DFT results

Crystal & Space group & System & Method & Result \\
\hline
ZrMoS4 (zirconium molybdenum sulfide) & Cm & fixed TiMoS4 cell & r2SCAN+D3(BJ) & near-Fermi-level density of states (DOS, window half-width ≈ 0.2 eV) 0.433 states/eV per atom \\
Al6ScInN8 & R-3m & +2% biaxial strain in the (0001) plane & PET-OMAD-S+D3(BJ) (machine-learned potential) & E(ε) − E(0) 13.93 meV atom⁻¹; mean in-plane stress σ∥ (positive = tensile) 11.91 GPa \\